crystal	system	method	remark	result
CHCHCC adsorbed on Mo(110)	-	r2SCAN+rVV10//rev-vdW-DF2	the same calculation in rev-vdW-DF2 missed its lab check	formation energy with CH<sub>4</sub>(g) and H<sub>2</sub>(g) as reference states 3.47 eV
fluorine incorporated in place of oxygen in an amorphous In-Ga-O network (In-to-Ga ratio of 1 to 5)	n-type limit (E<sub>F</sub> at the CBM), ½F<sub>2</sub> and ½O<sub>2</sub> reservoirs, O site with pre-defect bonds to Ga of 1.89, 1.93, 2.06 and 2.28 Å	r²SCAN	a learned potential made the glass; not checked against measurements; one site in one model; in a larger cell the conduction band may take its electrons; includes a lasting rearrangement of the glass	E<sub>f</sub> (q = -1) 0.78 eV
CHCHC adsorbed on Rh(111) precovered with 3.0 I per nm²	1.01 nm² cell	r2SCAN+rVV10//rev-vdW-DF2	the same calculation in rev-vdW-DF2 missed its lab check on clean surfaces; the slab's lower magnetic state isn't used	formation energy with CH<sub>4</sub>(g) and H<sub>2</sub>(g) as reference states 3.49 eV; change in adsorption energy relative to the clean surface (positive = weaker binding) 0.17 eV
Cl_O in amorphous In-Ga-Zn-O (In:Ga:Zn = 2:1:2)	threefold O site in the pristine host with Zn at 1.98 Å and In at 2.08 and 2.09 Å, E<sub>F</sub> = E<sub>C</sub>, ½Cl<sub>2</sub> and ½O<sub>2</sub> as references	DD-PBE0	a learned potential made the glass; not checked against measurements; one site in one model	E<sub>f</sub> (q = +1) 1.55 eV
CCO on the (0001) surface of ruthenium	-	rev-vdW-DF2	this method missed its lab check	energy of formation from CH<sub>4</sub>(g), H<sub>2</sub>O(g) and H<sub>2</sub>(g) 2.46 eV
OH/C54-TiSi<sub>2</sub>(131) (Si/Ti-terminated, axis convention a < b < c)	-	optB88-vdW//rev-vdW-DF2	the same calculation in rev-vdW-DF2 missed its lab check	formation energy with H<sub>2</sub>O(g) and H<sub>2</sub>(g) as reference states -1.61 eV
N_O defect in amorphous InGaZnO<sub>4</sub> with a low mass density of 5.24 g cm⁻³	O position with first-shell Ga at 1.81, 1.86 Å and Zn at 2.00 Å in the undefected host, E<sub>F</sub> at the CB minimum, (1/2)N<sub>2</sub> and (1/2)O<sub>2</sub> as energy references	r²SCAN	a learned potential made the glass; not checked against measurements, and a related check on crystals missed; a single hole may be bound too weakly; one site in one model	E<sub>f</sub> (q = 0) 4.47 eV
CH<sub>3</sub>C(CH<sub>2</sub>)O adsorbate on the N/Ti-terminated TiN(100) facet	-	rev-vdW-DF2	this method missed its lab check	energy of formation from CH<sub>4</sub>(g), H<sub>2</sub>O(g) and H<sub>2</sub>(g) 1.72 eV
interstitial F in amorphous Ga-Zn oxide (Ga:Zn = 1:1)	at a site where it rests at charge -1 as a fluoride ion, with F bonded to Zn at 1.95 Å, Zn at 1.97 Å, Zn at 2.43 Å, Fermi level at the conduction band minimum, against ½F2	r²SCAN	a learned potential made the glass; not checked against measurements; one site in one model	E<sub>f</sub> (q = -1) -3.55 eV
CCHCHC adsorbed on Ir(111)	-	optB88-vdW//rev-vdW-DF2	the same calculation in rev-vdW-DF2 missed its lab check	formation energy with CH<sub>4</sub>(g) and H<sub>2</sub>(g) as reference states 3.99 eV
TiCpCl adsorbed on Al-terminated Al3Ti(110)	-	rev-vdW-DF2	this method missed its lab check	formation energy ΔE<sub>f</sub> with respect to solid titanium and gaseous CH<sub>4</sub>, HCl and H<sub>2</sub> 2.41 eV
fluorine interstitial in a-In<sub>2</sub>O<sub>3</sub>	site where it relaxes to a fluoride ion in the -1 charge state, d(F–In) = 2.17, 2.26, 2.55 Å, E<sub>F</sub> = E<sub>C</sub>, μ_F = ½E(F<sub>2</sub>)	DD-PBE0	a learned potential made the glass; not checked against measurements; one site in one model	E<sub>f</sub> (q = -1) -3.04 eV
O<sub>2</sub>_i molecule in a-In-Ga-Zn-O at an In:Ga:Zn atomic ratio of 1:4:1	at the edge of a void, where it stays an S = 1 O<sub>2</sub> molecule at net charge 0, neither O attached to a metal, electron chemical potential at the CBM, O<sub>2</sub> gas reservoir	r²SCAN	a learned potential made the glass; not checked against measurements, and a related check on crystals missed; without dispersion; one site in one model	E<sub>f</sub> (q = 0) 0.90 eV; E<sub>f</sub> (q = -1) 0.46 eV; E<sub>f</sub> (q = -2) -0.02 eV
chlorine incorporated in place of oxygen in an amorphous Ga-Zn-O network (Ga-to-Zn ratio of 1 to 2)	O site with Ga–O = 1.89 Å and Zn–O = 1.96, 2.01, 2.02 Å before defect formation, E<sub>F</sub> = E<sub>CBM</sub>, chemical potentials from ½Cl<sub>2</sub> and ½O<sub>2</sub>	DD-PBE0	a learned potential made the glass; not checked against measurements; one site in one model	E<sub>f</sub> (q = +1) 2.22 eV
Ru(PF<sub>3</sub>)<sub>4</sub> adsorbed on the Al-terminated RuAl(100) surface	-	r2SCAN+rVV10//rev-vdW-DF2	the same calculation in rev-vdW-DF2 missed its lab check; some starts fell apart, so it may be short-lived	formation energy ΔE<sub>f</sub> with respect to solid ruthenium and gaseous HF, PH<sub>3</sub> and H<sub>2</sub> -10.35 eV
a-In-Ga-O (In:Ga = 1:1) containing an O_i defect	at a site where it rests at charge 0 as a peroxide ion, with O bonded to Ga at 1.97 Å, In at 2.23 Å, In at 2.53 Å, and O bonded to Ga at 1.85 Å, In at 2.34 Å, Fermi level at the conduction band minimum, against ½O2	HSE	a learned potential made the glass; not checked against measurements, and a related check on crystals missed; one site in one model	E<sub>f</sub> (q = 0) 1.11 eV; E<sub>f</sub> (q = -2) -1.09 eV
CCCC on the Ru/Si-terminated CsCl-type RuSi(110) surface	-	r2SCAN+rVV10//rev-vdW-DF2	the same calculation in rev-vdW-DF2 missed its lab check; the surface itself rearranges	formation energy with CH<sub>4</sub>(g) and H<sub>2</sub>(g) as reference states 9.15 eV
N<sub>2</sub>_i molecule in a-In-Ga-Zn-O at an In:Ga:Zn atomic ratio of 2:2:1	at a void-edge site hosting molecular N<sub>2</sub> at q = 0, one N coordinated to Zn at 2.25 Å, the other not metal-coordinated, E<sub>F</sub> = E<sub>C</sub>, N<sub>2</sub> gas reference	HISS	a learned potential made the glass; not checked against measurements; without dispersion; one site in one model; includes a lasting rearrangement of the glass	E<sub>f</sub> (q = 0) 1.09 eV
Ni(CH2CHCH2)Cp adsorbed on Al/Ni-terminated NiAl(110) precovered with 12.8 Al per nm²	0.94 nm² cell	optB88-vdW//rev-vdW-DF2	the same calculation in rev-vdW-DF2 missed its lab check on clean surfaces	formation energy (against Ni(CH2CHCH2)Cp(g)) -0.87 eV
interstitial H near the interface of Al2O3 on As-terminated In0.5Ga0.5As(001)	0.3 Å into the amorphous Al2O3 from interface 2, the lower As-terminated (001) face of In0.5Ga0.5As against Al2O3, bonded to 1 O at charge +1, bonded to 2 Al at charge -1, Fermi level at the VBM of In0.5Ga0.5As, against H2 molecules	r²SCAN	one site in one model; includes a wider rearrangement of the stack; the H stays a proton, with its electrons on the stack's own atoms; not checked against measurements	E<sub>f</sub> (q = 0) 0.92 eV
C vacancy near the SiO<sub>2</sub>/4H-SiC interface, with SiO<sub>2</sub> on both polar faces	5.8 Å into the 4H-SiC from interface 2, the C face, (000-1), of 4H-SiC against SiO2, at a site bonded to 4 Si, Fermi level at the VBM of 4H-SiC, against graphite	r²SCAN	one site in one model; not checked against measurements	E<sub>f</sub> (q = +2) 2.41 eV; E<sub>f</sub> (q = +1) 3.57 eV; E<sub>f</sub> (q = 0) 4.99 eV; E<sub>f</sub> (q = -1) 7.21 eV; E<sub>f</sub> (q = -2) 9.48 eV
Cu(111) with adsorbed AlH(N(CH<sub>3</sub>)<sub>3</sub>)	-	rev-vdW-DF2	this method missed its lab check; some starts fell apart, so it may be short-lived	formation energy ΔE<sub>f</sub> with respect to solid aluminum and gaseous CH<sub>4</sub>, NH<sub>3</sub> and H<sub>2</sub> 1.32 eV
a-In-Ga-O (In:Ga = 1:2) containing an O_i defect	where, in charge state 0, a peroxide bond joins an O with 1.88 and 2.12 Å bonds to Ga and an O with 2.00 and 2.01 Å bonds to Ga, E<sub>F</sub> at the conduction band bottom, referenced to half the energy of O<sub>2</sub>	HSE06 (relaxed in HSE06)	a learned potential made the glass; not checked against measurements, and a related check on crystals missed; one site in one model	E<sub>f</sub> (q = 0) 1.07 eV
SiClN(CH<sub>3</sub>)<sub>2</sub> adsorbed on the Si-terminated TaSi<sub>2</sub>(10-12) surface	-	r2SCAN+rVV10//rev-vdW-DF2	the same calculation in rev-vdW-DF2 missed its lab check	formation energy w.r.t. CH<sub>4</sub>(g), NH<sub>3</sub>(g), SiH<sub>4</sub>(g), HCl(g) and H<sub>2</sub>(g) -0.61 eV